{"compound": "CdS (10-10) (P63mc) grown on La2O2S (0001) (P-3m1)", "method": "r2SCAN+rVV10 with HSE06 band edges", "hole barrier from CdS into La2O2S [eV]": 0.464, "electron barrier from La2O2S into CdS [eV]": -1.43}
{"compound": "Fm-3m Rb2O(111) on R-3m RbHoO2(0001)", "method": "r2SCAN+rVV10 with HSE06 band edges", "remark": "4f levels left out", "hole barrier from Rb2O into RbHoO2 [eV]": 0.229, "electron barrier from RbHoO2 into Rb2O [eV]": -2.09}